Computed values

According to r2SCAN meta-GGA, the (010) surface of marcasite-type RuTe2 (space group Pnnm) (ending in Te over Ru) has a surface energy σ of 1.0 J/m^2.
According to r2SCAN meta-GGA, a (001) slab of YAg3P2S8 (space group C2/c, No. 15) (S termination above 2 S, P and S) has a surface energy σ of 0.3 J/m^2.
According to r2SCAN meta-GGA, a (100) slab of BaLa4Cu4FeO13 (space group P4/m, No. 83) (a half-occupied layer of Ba termination above CuO) has a surface energy σ of 1.1 J/m^2.
According to r2SCAN meta-GGA, the (20-1) surface of Ca3PtZn3 (space group C2/m) (ending in Ca over Ca, Ca and Zn) has a surface energy σ of 0.6 J/m^2.
According to r2SCAN meta-GGA, the (100) surface of Cu3Al (space group Pmmn) (ending in Cu3Al over Cu3Al) has a surface energy σ of 1.5 J/m^2.
According to r2SCAN meta-GGA, a (100) slab of rhodium(III) oxide(II) (O termination above Rh) has a surface energy σ of 1.6 J/m^2.
At the r2SCAN meta-GGA level, a (013) slab of Ag2PdO2 (space group Immm, No. 71) (O termination above Ag) shows a surface energy σ of 0.8 J/m^2.
At the r2SCAN meta-GGA level, a (100) slab of iron monoaluminide (space group P4/mmm, No. 123) (a half-occupied layer of Fe termination above Al) shows a surface energy σ of 2.2 J/m^2.